crystal & space group & theory & ħω_ph at 50% of cumulative ρ(77 K) [meV] \\
\hline
TiW₇ & No. 229 & PBEsol+SOC & 19 \\
SrAu₃In₃ & No. 59 & r²SCAN & 6.0 \\
TiGeSi & No. 63 & r²SCAN & 20 \\
La₃Sn₇ & No. 65 & PBEsol+SOC & 8.8 \\
IrSn2 & Fm-3m & PBEsol+SOC & 11 \\
YPt2B & P6222 & r²SCAN & 9.6 \\
Zr3C & R-3m & r²SCAN & 11 \\
Mg₄IrCu & No. 97 & PBEsol+SOC & 9.9 \\